Simulation summary

rhombohedral Sc<sub>2</sub>InS in R-3m by MACE-MPA-0 (machine-learned potential) → mean atomic volume 21.1 A^3/atom
tetragonal Cs<sub>5</sub>AuO<sub>2</sub>Te in P4/mmm, +1.5% [001] uniaxial strain by ωB97X → E<sub>onset</sub> (α = 10 μm⁻¹) 7.356 eV, optical reflectivity at a wavelength of 589 nm 5.872 %, optical constant n at 589 nm 1.640, 589 nm extinction coefficient 0.000, optical constant n at 193 nm 1.899, 193 nm extinction coefficient 0.002
rhombohedral In<sub>7</sub>NP<sub>6</sub> in R3m by DFT (LDA) (remark: doubtful: it includes the strain energy of another functional's geometry) → formation energy per atom -0.14 eV/atom
Li2RbBrCl2 in Immm, +1.6% uniaxial strain along [010], other dimensions held by N12-SX → CBM effective mass 0.41 m_0